DFT results

Crystal; Symmetry; Case; Functional; Result
InMoO₃; Pnma; start: HSE06; spin-polarised G₀W₀@HSE06 (with r2SCAN+U's spin-orbit coupling added); "HSE06+G0W0 band gap with spin-orbit coupling 1.06 eV; conduction band edge spin splitting (HSE06+G0W0 with SOC) 0.00 eV; onset of unoccupied d states measured from EC (G0W0+SOC, HSE06 starting point) 2.12 eV"
Ga₂MoO₆; P2₁/c; -; r²SCAN; E_f -2.07 eV atom⁻¹
Zr₂PON; P3̄m1; -; r2SCAN+rVV10; calculated direct gap Eg^dir 1.04 eV
Th₂FeRuC₂H₂; Pmmm; -; r²SCAN; "shear elastic modulus 76 GPa; E 198 GPa"